orthorhombic HgO, +1.5% shear strain between [001] and [100] by PBE+D3(BJ) -> calculated bandgap 1.1 eV; vs measured: unstrained HgO (Pnma): band gap = 2.2 eV
In₆PNAs₄ in No. 25, +2.4% biaxial strain in the (001) plane, other dimensions held by DFT (PBEsol) -> average distance from each atom to its closest neighbor 2.486 Å, shortest As–X distance (X in the first shell) 2.638 Å, maximum first-shell As–neighbour separation r_max 2.720 Å
Ti₃ZrN₄ in No. 65, +2% uniaxial strain along [100] by CHGNet 0.3.0 (machine-learned potential) -> strain energy 2.038 meV per atom, uniaxial stress (tension positive) 3.285 GPa
dhcp Al, +3% biaxial strain in the (0001) plane by DFT (PBEsol) -> calculated bandgap 0.0 eV; vs measured: unstrained Al (phase not stated): band gap = 0 eV (a metal, no gap)